Calculations on the (10-10) face of trigonal CuCoRu (space group No. 164) (4.5 Å thin film) with HSE06 yield a calculated band gap of 0.00 eV.
Calculations on the point defect Br_C in rock-salt niobium carbide (1/16 substitution) with PBEsol yield a D(E) averaged from about 0.4 eV below to about 0.4 eV above EF of 0.324 states/eV per atom.
Calculations on triclinic ReGe5N6O3 (space group No. 1) (widely separated impurity pair) with PBE0 yield a calculated ε(lowest unoccupied) − ε(highest occupied) of 2.323 eV, a net spin magnetic moment per cell of 2 μ_B and a maximum local spin moment of 0.458 μ_B.
Calculations on Cl substituting for S in CaCu2GeS4 (space group I-42m) (1 in 16) with HSE06 yield a calculated max. energy gap near EF of 1.017 eV, a calculated ε(lowest unoccupied) − ε(highest occupied) of 0.859 eV, a net spin magnetic moment per cell of 1 μ_B and a maximum local spin moment of 0.207 μ_B.
Calculations on the (110) surface of VCrRuGa (space group F-43m) (8.4 Å film) with rev-vdW-DF2 (remark: doubtful) yield a vacuum work function of 4.79 eV.
With PBEsol, we obtain for a neutral F interstitial in Ga5As3Sb2 (space group Cm) (30-atom cell, from the pure elements) (remark: doubtful) a defect formation energy of -2.09 eV.
With r²SCAN, we obtain for the point defect Fe_Ni in tetragonal Al5NiIrRu3 (space group No. 99) (1/4 substitution) a D(E) averaged from about 0.4 eV below to about 0.4 eV above EF of 0.441 states/eV per atom and a DOS spin polarization near EF of -2.50 %.
With r²SCAN, we obtain for the (110) surface of V5MnRu4 (space group P4/mmm) (8.3 Å film) a vacuum work function of 4.73 eV.